{"formula": "PSnSr4", "sg": "P4/mmm, #123", "xc": "WC", "average DOS within approximately ±0.2 eV of the Fermi level [states/eV per atom]": 0.465}
{"formula": "ScNiGa2", "sg": "Cmcm", "xc": "HSE06", "average DOS within approximately ±0.2 eV of the Fermi level [states/eV per atom]": 0.294}
{"formula": "WTiSi2C4", "sg": "P3m1", "case": "(11-20) surface, 7.9 Å film", "xc": "r2SCAN+SOC", "average DOS within approximately ±0.2 eV of the Fermi level [states/eV per atom]": 0.268}
{"formula": "NpS", "sg": "Fm-3m", "case": "(001) surface, 8.1 Å film", "xc": "LDA", "remark": "doubtful: the cell isn't fully relaxed", "average DOS within approximately ±0.2 eV of the Fermi level [states/eV per atom]": 3.665, "spin polarization near EF [%]": 88.77, "largest on-site spin moment [μ_B]": 3.340}